ordered AgGaS1.5Te0.5 (space group C2, no. 5); DFT (PBEsol); S-wave velocity of the polycrystalline material 1.913 km/s; elastic Debye temperature θ_D 225.9 K
Mg3Se2Te (space group Imm2); AM05; S-wave velocity of the polycrystalline material 2.049 km/s; elastic Debye temperature θ_D 223.9 K
Li2SrGeSe2S2 (space group Fmm2); DFT (PBEsol); S-wave velocity of the polycrystalline material 2.388 km/s; elastic Debye temperature θ_D 283.1 K
ordered Al0.5In1.5SbBi (space group Fmm2, no. 42); PET-OMat-S (machine-learned potential); S-wave velocity of the polycrystalline material 1.704 km/s; elastic Debye temperature θ_D 170.6 K
V-Mn-Os compound V4MnOs5 (space group Amm2, no. 38); PET-OMat-S (machine-learned potential); S-wave velocity of the polycrystalline material 2.767 km/s; elastic Debye temperature θ_D 382.7 K
InAsO4 (indium orthoarsenate) (space group Cmcm, no. 63); DFT (PBEsol); S-wave velocity of the polycrystalline material 2.766 km/s; elastic Debye temperature θ_D 388.6 K
Ca-Ag-Au compound CaAg3Au2 (space group Imm2, no. 44); PET-OMAD-S (machine-learned potential); S-wave velocity of the polycrystalline material 1.746 km/s; elastic Debye temperature θ_D 218.2 K
Mg-In-Sc-Cu compound Mg2InSc3Cu6 (space group Immm, no. 71); PET-OMat-S (machine-learned potential); S-wave velocity of the polycrystalline material 2.549 km/s; elastic Debye temperature θ_D 334.2 K